Y2Ru3Ga4 [Fmmm] was studied in r²SCAN, where its largest sphere-integrated spin magnetic moment equals 0.93 μ_B.
Within r²SCAN, tetragonal Ba2Pd4AgIn3 [P-4m2, No. 115] is found to have a ratio of absorption cross-section to particle volume for a small sphere suspended in water at wavelengths of 400 to 700 nm of 30 μm²/μm³ and a ratio of absorption cross-section to particle volume for a small sphere suspended in water at wavelengths of 700 to 1350 nm of 5.8 μm²/μm³.
Within r²SCAN, monoclinic Sc6Pt5Ga [P2/m, No. 10] is found to have a computed energy band gap of 0.00 eV.
monoclinic Na2Cd3Si3O10 [C2/c, No. 15] was studied in r²SCAN, where its hole mass 10° off the c-axis equals 2.3 m0, its b-axis hole effective mass equals 5.1 m0 and its valence-band hole effective mass at an angle of 10° to the reciprocal axis a* equals 7.8 m0.
Within r²SCAN+U, triclinic MnInCr2O6 [P1, No. 1] is found to have an electron effective mass along a direction 2° from [01−1] of 2.4 m0, an electron effective mass at 6° from the a axis of 19 m0 and an electron effective mass along a direction 8° from [1−1−1] of 31 m0.
cubic AuIn7 [Fm-3m, No. 225] was studied in r²SCAN, where its L* equals 96, its CIELAB a* equals -1, its yellowness (b*) equals 0.00 and its metric chroma C*_ab equals 1.
Within r²SCAN, orthorhombic Mg2Zn2Ga [Immm, No. 71] is found to have a hyperbolic bandwidth of 0.00 eV and an avg. Im ε_inter for λ from 800 to 2500 nm of 38.
Within r²SCAN, monoclinic La2Mg3Pd2 [C2/m, No. 12] is found to have an elastic tensor component C46 of 3.1 GPa.